| compound | symmetry | system | method | remark | result |
|---|---|---|---|---|---|
| BaPdGe2 | R-3m | - | DFT (PBEsol) | - | Debye temperature from elastic constants 223.7 K |
| ordered Ge$_{0.8125}$Si$_{0.1875}$ | R3m | Pb$_{Ge}$ center (site 9 of 13), 1 out of 39 | r2SCAN meta-GGA | - | calculated largest gap near E$_{F}$ 0.399 eV; calculated HOMO-LUMO gap 0.399 eV |
| ordered Ag$_{2}$Cd$_{0.5}$Hg$_{0.5}$SnS$_{2}$Se$_{2}$ | P1 | - | TPSSh | doubtful: it includes the strain energy of another functional's geometry | E$_{mix}$ (ref. Ag$_{2}$CdSnS$_{2}$Se$_{2}$ and Ag$_{2}$HgSnS$_{2}$Se$_{2}$, both C2) 0.029 meV atom⁻¹ |
| Hg4ZnSe2Te3 | Imm2 | - | PET-MAD-S 1.6 (machine-learned potential) | without LO-TO splitting | highest-frequency Γ mode without LO–TO splitting 183 1/cm |